{"formula": "hexagonal ordered Hf0.5Zr0.5C", "sg": "P-6m2, no. 187", "xc": "LDA", "energy of formation [eV per atom]": -0.8}
{"formula": "hexagonal NiMn", "sg": "P-6m2, no. 187", "xc": "PBEsol", "remark": "doubtful", "energy of formation [eV per atom]": 0.0}
{"formula": "B2 CsI", "xc": "PBEsol", "energy of formation [eV per atom]": -1.7, "experiment": "formation enthalpy -346.6 kJ/mol (298 K)"}
{"formula": "NiAgCu2", "sg": "P4/mmm", "xc": "PBE", "remark": "doubtful: it includes the strain energy of another functional's geometry", "energy of formation [eV per atom]": 0.1}
{"formula": "MoWN2", "sg": "P3m1", "case": "4 + 4 superlattice", "xc": "r2SCAN", "energy of formation [eV per atom]": -0.4}
{"formula": "monoclinic In6P5As", "sg": "Cm, no. 8", "xc": "PBEsol", "energy of formation [eV per atom]": -0.2}
{"formula": "antiperovskite Ti3InC", "sg": "Pm-3m", "xc": "PBE", "remark": "doubtful: it includes the strain energy of another functional's geometry", "energy of formation [eV per atom]": -0.6}
{"formula": "trigonal ordered ZnTe0.25S0.25Se0.5", "sg": "P3m1, no. 156", "case": "superlattice with 3/3 periodicity", "xc": "PET-MAD-S 1.6 (machine-learned potential)", "energy of formation [eV per atom]": -0.8}
{"formula": "trigonal SnPbSSe", "sg": "P3m1, no. 156", "case": "superlattice with 3/3 periodicity", "xc": "PET-MAD-S 1.6 (machine-learned potential)", "energy of formation [eV per atom]": -0.5}
{"formula": "tetragonal CoNiSi4", "sg": "P4/mmm, no. 123", "xc": "PBE", "energy of formation [eV per atom]": -0.4}
{"formula": "CuPt-ordered Ga0.5Al0.5As", "xc": "LDA", "remark": "doubtful: it includes the strain energy of another functional's geometry", "energy of formation [eV per atom]": -0.4}
{"formula": "hexagonal LaCeCu2Sn2", "sg": "P-6m2, no. 187", "case": "superlattice with 2/2 periodicity", "xc": "PBE", "remark": "doubtful: it includes the strain energy of another functional's geometry", "energy of formation [eV per atom]": -0.5}